First-principles data

Compound	Symmetry	Case	Theory	Remark	Surface formation energy [J/m^2]
Pt₂Rh₇(0001)	P-31m	19.8 Å film	r²SCAN	-	2.37
YSc2CuAl3Ge2	Amm2	(110) surface, 7.6 Å film	MACE-MPA-0 (machine-learned potential)	-	1.47
SnPb₂S₃(001)	Immm	18.6 Å film	PET-MAD-S 1.6 (machine-learned potential)	-	0.39
PtSmSi(100)	I4₁md	4.2 Å film	PBEsol	-	1.31
MnMoTa₂(110)	P4/mmm	11.0 Å film	PBEsol	-	2.99
Sc₃SiSe₂(010)	C2/c	17.2 Å film	PET-OMat-S (machine-learned potential)	-	1.35
YTlSSe	P63mc	(11-20) surface, 8.0 Å film	r²SCAN	-	0.61
PtTa(110)	P4/mmm	13.8 Å film	LDA	doubtful: it includes the strain energy of another functional's geometry	3.27
Nb₂Y₂C₃(001)	C2/m	10.9 Å film	WC	doubtful: it includes the strain energy of another functional's geometry	1.92
Co2PdNi2	I4/mmm	(110) surface, 3.6 Å film	r²SCAN	-	2.13
Pd₅Se₄(100)	P2₁/c	12.9 Å film	vdW-DF2	doubtful: it includes the strain energy of another functional's geometry	0.71
Ti6Ta2Mo	P-3	(11-20) surface, 3.9 Å film	HSE06	doubtful: it includes the strain energy of another functional's geometry	2.19
CuHf₂Ge₂(010)	C2/m	7.6 Å film	SG4	doubtful: it includes the strain energy of another functional's geometry	2.22
Pu2Ni2Sn	P4/mbm	(100) surface, 10.6 Å film	LDA	not the ground state; doubtful: it includes the strain energy of another functional's geometry	1.63
K₂HOBr(100)	P2₁/m	12.6 Å film	SCAN	doubtful: it includes the strain energy of another functional's geometry	0.23
ZnPd₂CoSc₄(10-10)	R-3m	5.3 Å film	PBEsol	-	1.56